formula & space group & case & functional & remark & result & experimental value \\
\hline
LaOPTi & No. 129 & Y at the La position (Y_La), 1-in-8 replacement & PET-OMat-S (machine-learned potential) & - & substitutional energy 0.13 eV & - \\
cinnabar-type mercury selenide & - & Si at the Se position (Si_Se), 1-in-12 replacement & HSE06+D3(BJ) & doubtful & calculated largest spacing between adjacent energy levels near the Fermi level 0.491 eV & undoped HgSe (F-43m): band gap 0.0 eV (zero-gap material) \\
NbNi2Te2Se & P21/m & sheet, 2 layers & SCAN+rVV10 & - & E_vac − E_F 4.81 eV & - \\
Pt3Se8Ti & No. 164 & neutral antisite Se on the Pt sublattice (Se_Pt) (site 2 of 2), 36-atom host supercell, chemical potentials taken from the elemental phases & r²SCAN+SOC & doubtful: it includes the strain energy of another functional's geometry & E_f 2.12 eV & - \\
Heusler MnCo2Si & Fm-3m & In substituting for Co, 6.25% In & DFT-PBEsol & - & cell length a 5.627 Å; mean dopant–neighbour distance over the 8 closest atoms 2.567 Å; relative change in mean atomic volume 3.647 % & - \\
Si6TiV2(001) surface & No. 21 & 6.4 Å thick film & DFT-r2SCAN & - & E_vac − E_F 4.10 eV & - \\
Ag2SnBiTe4 & P2/m & Sb substituting for Bi, 1 in 4 & DFT-HSE06 & - & electronic density of states near the Fermi level (within about 0.4 eV) 0.218 states/eV per atom & - \\
BeSe2TeZn2(11-20) surface & No. 156 & 4.0 Å thick film & HSE12s & - & calculated band gap 3.68 eV & - \\